At the r2SCAN level, a (310)-oriented ZnGaGeN<sub>3</sub> surface (No. 33) (remark: may be polar) shows a surface energy of 1.77 J/m². According to r2SCAN, a (111)-oriented Pt<sub>2</sub>AgCd surface (No. 139) has a surface energy of 1.32 J/m². According to PBEsol, Cs2Ag3 (Immm) has a shear modulus of 12 GPa and a Young's modulus of 31 GPa. According to r2SCAN+D4, Ga<sub>3</sub>AlTeSe<sub>3</sub> (No. 1) has a density of 4.66 g/cm³ and an energy above competing phases of 35 meV/atom.